Computed values

| formula | case | method | remark | result |
|---|---|---|---|---|
| reaction Ru(PhEt)(chd)* → Ru(cyclo[CH2CHCHCHCHCH])(PhEt)* + H* on Ru(0001) precovered with 0.6 PhEt per nm² | 1.59 nm² cell, PhEt: ethylbenzene, chd: 1,3-cyclohexadiene | harmonic transition-state theory on r2SCAN+rVV10//rev-vdW-DF2 | the same calculation in rev-vdW-DF2 missed its lab check on clean surfaces' barriers; any barrier to entering the layer is left out; may be too fast, as any rise to the separated fragments isn't counted | log10 of the reaction probability per collision from the gas (300 °C, if the layer doesn't block it) 0.0 |
| the reaction Mo(C6H6)2* → Mo(cyclo[CCHCHCHCHCH])(C6H6)* + H* on Mo(110) precovered with 11.4 H per nm² | 1.75 nm² cell | harmonic transition-state theory on RPBE//rev-vdW-DF2 | the barrier may be too high, as the path starts above the reactants' lowest state; any barrier to entering the layer is left out; may be too fast, as any rise to the separated fragments isn't counted | log10 of the reaction probability per collision from the gas (300 °C, if the layer doesn't block it) -9.8 |
| CH<sub>3</sub>CH<sub>2</sub>OH* dissociation to CH<sub>3</sub>CH<sub>2</sub>O* + H* on F/Ir(111) with 11.6 F atoms/nm² | 1.03 nm² surface supercell | harmonic transition-state theory on r2SCAN+rVV10//rev-vdW-DF2 | the same calculation in rev-vdW-DF2 missed its lab check on clean surfaces' barriers; any barrier to entering the layer is left out | log10 of the reaction probability per collision from the gas (300 °C, if the layer doesn't block it) 0.0 |
| the reaction Rh(acac)(cod)* → Rh(CH3C(O)CHC(CH2)O)(cod)* + H* on Rh(111) precovered with 10.2 Si per nm² | 1.57 nm² cell, acac: acetylacetonate, cod: 1,5-cyclooctadiene | harmonic transition-state theory on optB88-vdW//rev-vdW-DF2 | the same calculation in rev-vdW-DF2 missed its lab check on clean surfaces' barriers; the barrier may be far too high, as the path may not begin at the reactant's lowest pose; only an estimate, as no saddle converged; may be too fast, as any rise to the separated fragments isn't counted | log10 of the reaction probability per collision from the gas (300 °C) 0.0 |
| reaction Cu(hfac)2* → Cu(CF3C(O)CC(CF3)O)(hfac)* + H* on Al-terminated θ-CuAl2(001) precovered with 0.5 hfac per nm² | 1.83 nm² cell, hfac: hexafluoroacetylacetonate | harmonic transition-state theory on optB88-vdW//rev-vdW-DF2 | the same calculation in rev-vdW-DF2 missed its lab check on clean surfaces' barriers; the surface itself rearranges; may be too fast, as any rise to the separated fragments isn't counted | log10 of the reaction probability per collision from the gas (300 °C, if the layer doesn't block it) 0.0 |